Computed values

When a surface Si atom (bonded to 3 Si, and to O of the adsorbate; level with the adsorbate-free surface's top heavy atom) beside reacted acetylacetone (enol) (turned into C5H9O2 (with H from the slab, on Si)) on H/Si(111) (1 ML, one H on each top Si) (θ = 0.87 nm⁻²) is calculated with r2SCAN on r2SCAN+rVV10 geometries (remark: other products may be lower), the ground-state QTAIM charge of Si is 0.87 e and the Bader charge of Si with the core hole (hole charge included) is -0.33 e.
We ran r2SCAN on r2SCAN+rVV10 geometries on a Si atom (in C6H15O3Si; bonded to 3 O, and to O of the surface) of the adsorbed product of the step O-H* + Si(OEt)4 → O-Si(OEt)3* + EtOH on SiO$_{2}$(101) (α-cristobalite, single SiOH: 4.9 nm⁻²) (θ = 0.61 nm⁻²) (remark: the product may have lower forms) and found that its ground-state QTAIM charge of Si is 3.21 e, its Bader charge of Si with the core hole (hole charge included) is 3.45 e and its number of electrons gained by the adsorbate on core-hole formation from Bader analysis, which overestimates the charge transfer is 0.21.